First-principles data

Formula & Space group & System & Theory & Remark & Result \\
\hline
Al4PAs3 & Pmm2 & - & r2SCAN+D3(BJ) & doubtful & hole effective mass (harmonic mean over directions) 0.329 mₑ \\
pseudobrookite-type MgTi$_{2}$O$_{5}$ & - & biaxially strained by -2% in the (100) plane & GFN1-xTB (tight binding) & - & hole effective mass (harmonic mean over directions) 0.780 mₑ; strain energy per atom 4.427 meV per atom; average of the two in-plane principal stresses (tension taken as positive) -3.649 GPa \\
Cd$_{2}$Pb$_{3}$Se$_{2}$Te$_{3}$ & Cm, #8 & - & PBE & - & hole effective mass (harmonic mean over directions) 0.682 mₑ \\
InGaScAlO$_{6}$ & Cm, #8 & biaxially strained by +2.4% in the (001) plane & PBEsol & doubtful & hole effective mass (harmonic mean over directions) 2.584 mₑ \\
ScBN2 & P3m1 & - & optB88-vdW & - & hole effective mass (harmonic mean over directions) 1.125 mₑ \\
TeGeO$_{4}$ & Cmmm, #65 & - & r2SCAN+rVV10 & - & hole effective mass (harmonic mean over directions) 0.565 mₑ \\
WTeO$_{6}$ & P4mm, #99 & - & PBEsol & doubtful & hole effective mass (harmonic mean over directions) 1.440 mₑ \\
CaBi$_{2}$SnO$_{6}$ & R$\bar{3}$, #148 & biaxially strained by -1.5% in the (0001) plane & AM05 & doubtful & hole effective mass (harmonic mean over directions) 5.138 mₑ \\
GeSc$_{4}$Te$_{7}$ & P$\bar{3}$m1, #164 & - & rev-vdW-DF2 & - & hole effective mass (harmonic mean over directions) 0.391 mₑ \\
Pb$_{2}$HgS$_{3}$ & P3m1, #156 & - & PBE & - & hole effective mass (harmonic mean over directions) 0.824 mₑ \\
LiAlIr$_{4}$O$_{8}$ & F$\bar{4}$3m, #216 & - & LDA & doubtful & hole effective mass (harmonic mean over directions) 3.235 mₑ \\
SrCa$_{2}$Zr$_{2}$Nb$_{2}$O$_{12}$ & R$\bar{3}$m, #166 & - & PBEsol & - & hole effective mass (harmonic mean over directions) 1.351 mₑ \\
ordered W$_{0.5}$Mo$_{0.5}$Se$_{2}$ & Pmmn, #59 & biaxially strained by +1% in the (010) plane & PBE+D3(BJ) & - & hole effective mass (harmonic mean over directions) 0.841 mₑ; strain energy per atom 2.599 meV per atom; average of the two in-plane principal stresses (tension taken as positive) 2.180 GPa \\
GeSi$_{5}$C$_{6}$ & P3m1, #156 & - & optB86b-vdW & - & hole effective mass (harmonic mean over directions) 0.615 mₑ \\
SnGeSiO$_{6}$ & Cc, #9 & - & PBE & doubtful & hole effective mass (harmonic mean over directions) 3.850 mₑ \\
AlB$_{3}$N$_{4}$ & P$\bar{4}$m2, #115 & - & LDA & doubtful & hole effective mass (harmonic mean over directions) 0.887 mₑ \\
cubic perovskite KCdF$_{3}$ & - & at p = 3 GPa & r2SCAN & doubtful & hole effective mass (harmonic mean over directions) 0.966 mₑ \\
GaAlN2 & P3m1 & - & PBE+D3(BJ) & - & hole effective mass (harmonic mean over directions) 0.627 mₑ \\
Sr$_{2}$SiN$_{2}$Cl$_{2}$ & C2/m, #12 & - & PBE & - & hole effective mass (harmonic mean over directions) 2.071 mₑ; polycrystalline shear modulus in the Voigt-Reuss-Hill approximation 15.61 GPa; Young's modulus (Voigt–Reuss–Hill average) 41.13 GPa; VRH Poisson's ratio 0.317; aggregate compressional wave velocity V$_{P}$ 4.346 km s⁻¹ \\
In2GaAlO6 & Cm & +1% biaxial strain in the (001) plane & PBE & doubtful & hole effective mass (harmonic mean over directions) 5.234 mₑ \\
S & P3$_{2}$21, #154 & - & PBEsol+D3 & - & hole effective mass (harmonic mean over directions) 0.621 mₑ \\
Cd$_{2}$ZnBr$_{6}$ & P$\bar{3}$m1, #164 & - & LDA & doubtful & hole effective mass (harmonic mean over directions) 0.962 mₑ \\
Y$_{2}$ScAlO$_{6}$ & P$\bar{6}$m2, #187 & at p = 6 GPa & MS2 & - & hole effective mass (harmonic mean over directions) 1.397 mₑ \\
SnWO$_{5}$ & I4mm, #107 & - & LDA+U & doubtful & hole effective mass (harmonic mean over directions) 1.491 mₑ \\
ScGe$_{2}$SbTe$_{5}$ & P3m1, #156 & - & GLLB-SC & - & hole effective mass (harmonic mean over directions) 0.149 mₑ \\
InSbSe$_{2}$ & P3m1, #156 & - & AM05 & - & hole effective mass (harmonic mean over directions) 0.388 mₑ \\
NaAuBr$_{2}$ & R$\bar{3}$m, #166 & - & WC & doubtful & hole effective mass (harmonic mean over directions) 0.959 mₑ \\
HgZnSn$_{2}$O$_{6}$ & R3, #146 & biaxially strained by -1.2% in the (0001) plane & PBE & - & hole effective mass (harmonic mean over directions) 2.282 mₑ; strain energy per atom 3.710 meV per atom; average of the two in-plane principal stresses (tension taken as positive) -3.647 GPa \\
Na2CO3 & C2/m & +0.75% biaxial strain in the (001) plane & PBE & doubtful & hole effective mass (harmonic mean over directions) 3.262 mₑ \\
La$_{2}$TaNbO$_{8}$ & P2, #3 & keeping the Lu$_{2}$TaNbO$_{8}$ lattice & r2SCAN & doubtful & hole effective mass (harmonic mean over directions) 1.178 mₑ \\
BaCaTi$_{2}$O$_{6}$ & Amm2, #38 & - & TPSS & - & hole effective mass (harmonic mean over directions) 1.308 mₑ \\
Ba$_{2}$ZrPbO$_{6}$ & Fm$\bar{3}$m, #225 & +1.5% (111) biaxial strain, out-of-plane dimension fixed & PBEsol & doubtful & hole effective mass (harmonic mean over directions) 1.278 mₑ \\